When Au1 Cu1 Rh1 Sc1 (No. 47) is calculated with HSEsol, the calculated band gap is 0.0 eV.